{"compound": "Pb4Ti3TeO13", "space_group": "R3m, No. 160", "method": "r²SCAN", "number of electrons in occupied 5s states per Te atom": 0.7, "VBM-referenced center of mass of the occupied Te 5s partial DOS [eV]": -10.16, "number of electrons in occupied 5p states per Te atom": 1.2, "VBM-referenced center of mass of the occupied Te 5p partial DOS [eV]": -6.19, "number of electrons in occupied 2p states per O atom": 4.9, "VBM-referenced center of mass of the occupied O 2p partial DOS [eV]": -2.58}
{"compound": "PdAg2Au6", "space_group": "C2/m, No. 12", "method": "r²SCAN", "atomic volume [Å3/atom]": 17.7}